Computed values

orthorhombic Ru$_{2}$CoAl$_{3}$ [Cmmm], neutral Al vacancy (14-fold site), 24-atom host supercell, chemical potentials taken from the elemental phases; MACE-MPA-0 (machine-learned potential); E$_{f}$ 3.82 eV
trigonal GeSe$_{2}$ [P$\bar{3}$m1], neutral Se vacancy, in the selenium-rich limit, using a cell of 27 atoms; r²SCAN+rVV10 (remark: doubtful: it includes the strain energy of another functional's geometry); E$_{f}$ 0.59 eV
monoclinic ordered In$_{0.5}$Al$_{0.25}$Ga$_{0.25}$As$_{0.75}$Sb$_{0.25}$ [Pm], neutral In on the As site (next to 2 Al, 1 Ga and 1 In), 32-atom host supercell, chemical potentials taken from the elemental phases; PBEsol; E$_{f}$ 2.27 eV
alpha-KHF2 [I4/mcm], neutral K vacancy, 32-atom cell, from the pure elements; MACE-MPA-0 (machine-learned potential); E$_{f}$ 5.10 eV
rhombohedral GeSb$_{2}$Te$_{4}$ [R$\bar{3}$m], neutral Sb vacancy, 28-atom host supercell, chemical potentials taken from the elemental phases; PBE; E$_{f}$ 0.60 eV
Ge3Br2I4 [P-3m1], neutral I vacancy (site 2 of 2), 36-atom cell, from the pure elements; rev-vdW-DF2; E$_{f}$ 2.58 eV
Ag2Cu2Al [I4mm], neutral Ag vacancy (next to 8 Ag and 5 Cu), 25-atom cell, from the pure elements; PET-MAD-S 1.6 (machine-learned potential); E$_{f}$ 1.08 eV
orthorhombic HfO$_{2}$ [Pca2$_{1}$], neutral O vacancy (3-fold site), in the hafnium-rich limit, using a cell of 24 atoms; PBEsol; E$_{f}$ 1.14 eV